Calculated properties

## GaN, Mn–P complex (Mn_Ga–P_N), charge +2, spin 1, about C3v symmetry, nucleus: Ga with 4 N at 1.93 to 1.95 Å, 5.77 Å from the atom with the most spin, mean of 6 alike
DD-PBE0 on HSE06 geometries results
CQ(⁶⁹Ga): -5.96 MHz
integrated spin magnetization in the atom's Voronoi volume: 0.001 electrons

## β-Ga₂O₃, Li–S complex (Li_Ga–S_O), charge -1, spin 1/2, on the Ga site with 4 O at a mean 1.84 Å and the O site with 3 Ga at a mean 1.91 Å, about Cs symmetry, nucleus: Ga with 4 O at 1.79 to 1.88 Å, 3.36 Å from the atom with the most spin, mean of 2 alike
r2SCAN on HSE06 geometries results
remark: this charge is never the stable one
CQ(⁶⁹Ga): 22.3 MHz
integrated spin magnetization in the atom's Voronoi volume: -0.001 electrons